Calculations on [Cu(C2HO4)(H2O)2] in water (roughly seesaw, singlet, ligand bound by 2 carboxyl O, protonated at carboxyl O; ligand, in any protonation state: oxalate) with B3LYP-D4/C-PCM with no outer waters yield a highest ν_harm of 3836 1/cm.

With B3LYP-D4/C-PCM with no outer waters, we obtain for [WO2F2(H2O)2] in water (distorted octahedral coordination, spin singlet) a highest ν_harm of 3813 1/cm.

Calculations on the monocation [Ru(NH3)2(OH)(H2O)3]⁺ in water solution (S = 0 state in an octahedral environment) with B3LYP-D4/C-PCM with no outer waters yield a highest ν_harm of 3823 1/cm.

Calculations on aqueous [Fe(C2H2N3)(H2O)5]⁺ (octahedral, quintet, ligand bound by 1 ring N; ligand, in any protonation state: 1,2,4-triazole) with B3LYP-D4/C-PCM with no outer waters yield a highest ν_harm of 3833 1/cm.

With B3LYP-D4/C-PCM with no outer waters, we obtain for [Au(OH)4]- (solvent: water) (SP-4 geometry, singlet spin state) a highest ν_harm of 3776 1/cm.

Calculations on aqueous [AsCl(OH)2] (trigonal pyramidal, singlet) with B3LYP-D4/C-PCM with no outer waters yield a highest ν_harm of 3723 1/cm.

With B3LYP-D4/C-PCM with no outer waters, we obtain for In(C2H3N)(H2O)5³⁺ (aq) (octahedral, singlet, ligand bound by 1 N; ligand, in any protonation state: acetonitrile) a highest ν_harm of 3789 1/cm.

Calculations on C2H3N3 in an aqueous medium (singlet, protonated at ring N; ligand, in any protonation state: 1,2,3-triazole) with B3LYP-D4/C-PCM with no outer waters yield a highest ν_harm of 3581 1/cm.

With B3LYP-D4/C-PCM with no outer waters, we obtain for C2H8N2 in an aqueous medium (singlet; ligand, in any protonation state: ethylenediamine) a highest ν_harm of 3556 1/cm.

Calculations on [Co(CO3)(H2O)4] in water (distorted octahedral, quartet, ligand bound by 2 O; ligand, in any protonation state: carbonate) with B3LYP-D4/C-PCM with no outer waters yield a highest ν_harm of 3830 1/cm.

With B3LYP-D4/C-PCM with no outer waters, we obtain for [MoO2(C6H5O2)2] in water (distorted octahedral, singlet, ligand bound by 2 phenolic O and 2 phenolic OH, protonated at coordinated phenolic O ×2; ligand, in any protonation state: catecholate) a highest ν_harm of 3747 1/cm.

With B3LYP-D4/C-PCM with no outer waters, we obtain for [Ce(C2HO4)(H2O)7]²⁺ dissolved in water (capped square antiprismatic, doublet, ligand bound by 2 carboxyl O, protonated at carboxyl O; ligand, in any protonation state: oxalate) a highest ν_harm of 3841 1/cm.

Calculations on [Hf(C2H3O2)(OH)4(H2O)]- (solvent: water) (octahedral, singlet, ligand bound by 1 carboxyl O; ligand, in any protonation state: acetate) with B3LYP-D4/C-PCM with no outer waters yield a highest ν_harm of 3848 1/cm.

Calculations on aqueous [Fe(C6H4O2)(H2O)4]⁺ (octahedral, sextet, ligand bound by 2 phenolic O; ligand, in any protonation state: catecholate) with B3LYP-D4/C-PCM with no outer waters (remark: a ligand is largely a radical, so the oxidation state is only formal) yield a highest ν_harm of 3831 1/cm.

Calculations on [Ta(C6H4O2)2(OH)(H2O)2] in water (pentagonal bipyramidal, singlet, ligand bound by 4 phenolic O; ligand, in any protonation state: catecholate) with B3LYP-D4/C-PCM with no outer waters yield a highest ν_harm of 3807 1/cm.

Calculations on [Ta(H3SiO4)2(OH)3(H2O)] in water (distorted octahedral, singlet, ligand bound by 2 O, protonated at O ×6; ligand, in any protonation state: silicate) with B3LYP-D4/C-PCM with no outer waters yield a highest ν_harm of 3824 1/cm.

Calculations on aqueous [MnF4(H2O)2]⁻ (octahedral, quintet) with B3LYP-D4/C-PCM with no outer waters yield a highest ν_harm of 3835 1/cm.

With B3LYP-D4/C-PCM with no outer waters, we obtain for [GaCl4]- (solvent: water) (tetrahedral geometry, singlet state) a highest ν_harm of 356 1/cm.

With B3LYP-D4/C-PCM with no outer waters, we obtain for the aqueous species TiO(C2H3O2)(OH)3(H2O)²⁻ (distorted octahedral, singlet, ligand bound by 1 carboxyl O; ligand, in any protonation state: acetate) a highest ν_harm of 3818 1/cm.

With B3LYP-D4/C-PCM with no outer waters, we obtain for [LaF(H2O)8]²⁺ dissolved in water (capped square antiprismatic, singlet) a highest ν_harm of 3841 1/cm.

Calculations on the monocation [FeF2(H2O)4]⁺ in water solution (octahedral, S = 5/2) with B3LYP-D4/C-PCM with no outer waters yield a highest ν_harm of 3810 1/cm.

With B3LYP-D4/C-PCM with no outer waters, we obtain for [Fe(C6H4O2)(OH)(H2O)3] in water (distorted octahedral, sextet, ligand bound by 2 phenolic O; ligand, in any protonation state: catecholate) a highest ν_harm of 3831 1/cm.

Calculations on [TiCl3(OH)(H2O)2] in water (distorted octahedral coordination, spin singlet) with B3LYP-D4/C-PCM with no outer waters yield a highest ν_harm of 3815 1/cm.

Calculations on the monocation [VO2(H2O)4]⁺ in water solution (distorted octahedral coordination, spin singlet) with B3LYP-D4/C-PCM with no outer waters yield a highest ν_harm of 3829 1/cm.